monoclinic Te<sub>2</sub>O<sub>5</sub> (ditellurium pentoxide) (P2<sub>1</sub>) | r2SCAN | strongest Raman line: 779 cm-1 | strongest Raman line percent of area: 33 | strongest Raman line efficiency: 830 ×10⁻⁹ per cm per sr | total Raman efficiency: 2500 ×10⁻⁹ per cm per sr | mean electronic permittivity: 4.27
orthorhombic InSbS<sub>3</sub> (Pnma) | r²SCAN+rVV10 and r²SCAN | strongest Raman line: 289 cm-1 | strongest Raman line percent of area: 21 | strongest Raman line efficiency: 6800 ×10⁻⁹ per cm per sr | total Raman efficiency: 32000 ×10⁻⁹ per cm per sr | mean electronic permittivity: 8.40
monoclinic C<sub>4</sub>H<sub>6</sub>O<sub>7</sub>Sr (P2<sub>1</sub>) | r²SCAN+rVV10 and r²SCAN | strongest Raman line: 53 cm-1 | strongest Raman line percent of area: 15 | strongest Raman line efficiency: 50 ×10⁻⁹ per cm per sr | total Raman efficiency: 340 ×10⁻⁹ per cm per sr | mean electronic permittivity: 2.47
beta-zinc oxalate | r2SCAN | strongest Raman line: 1486 cm-1 | strongest Raman line percent of area: 37 | strongest Raman line efficiency: 150 ×10⁻⁹ per cm per sr | total Raman efficiency: 390 ×10⁻⁹ per cm per sr | mean electronic permittivity: 3.00
BaBiO(BO3) (Pnma) | r2SCAN | strongest Raman line: 227 cm-1 | strongest Raman line percent of area: 28 | strongest Raman line efficiency: 320 ×10⁻⁹ per cm per sr | total Raman efficiency: 1100 ×10⁻⁹ per cm per sr | mean electronic permittivity: 3.83
Zn2GeSiAs4 (I-4) | r2SCAN | strongest Raman line: 195 cm-1 | strongest Raman line percent of area: 26 | strongest Raman line efficiency: 3900 ×10⁻⁹ per cm per sr | total Raman efficiency: 15000 ×10⁻⁹ per cm per sr | mean electronic permittivity: 12.13
monoclinic Sr<sub>9</sub>Cu<sub>2</sub>Zn<sub>4</sub>O<sub>14</sub> (C2/m) | r2SCAN | strongest Raman line: 588 cm-1 | strongest Raman line percent of area: 13 | strongest Raman line efficiency: 24 ×10⁻⁹ per cm per sr | total Raman efficiency: 180 ×10⁻⁹ per cm per sr | mean electronic permittivity: 3.92
Zn3GaAlSe6 (R3) | r2SCAN | strongest Raman line: 125 cm-1 | strongest Raman line percent of area: 36 | strongest Raman line efficiency: 680 ×10⁻⁹ per cm per sr | total Raman efficiency: 1900 ×10⁻⁹ per cm per sr | mean electronic permittivity: 6.12